{"compound": "IrH(PF3)4(a) → Ir(PF3)4(a) + H(a) on the Ir(111) surface with a preadsorbed phosphorus density of 5.0 atoms/nm²", "system": "in-plane cell area 1.61 nm²", "method": "rev-vdW-DF2", "Ir-H separation at the saddle point for the dissociating bond [Å]": 2.50, "modulus of the imaginary harmonic frequency of the transition structure on a rigid slab [cm⁻¹]": 732, "q_ads(TS), net Bader charge [e]": -0.48, "zero-point energy contribution to the forward activation barrier [eV]": -0.09}